First-principles data

| formula | space group | functional | result |
|---|---|---|---|
| Sr2Pd4AgSb3 | P-4m2 | r²SCAN | mean Bader atomic volume of strontium 19.4 Å³; mean Bader atomic volume of palladium 22.5 Å³; mean Bader atomic volume of silver 20.8 Å³; mean Bader atomic volume of antimony 26.2 Å³ |
| cubic Pb₂GdAl₃O₈ | Pn3̄m | r²SCAN | relative change in magnetic moment per unit volumetric strain, (dM/M)/(dV/V) 0.02; hydrostatic bulk modulus 108 GPa |
| monoclinic Ca₃SbP | C2/m | r²SCAN+rVV10 shifted to the HSE06 gap | refractive index along the b axis at 589 nm 3.28; index of refraction at 26° to the a-axis for a wavelength of 589 nm 3.37; refractive index at 10° from [001] at a wavelength of 589 nm 3.49 |
| orthorhombic Mg₁₄ZnCrO₁₆ | Pmmm | r²SCAN+U | opposite-spin valence band edge below the VBM 3.32 eV; conduction band edge splitting ΔEc between spin channels 0.53 eV |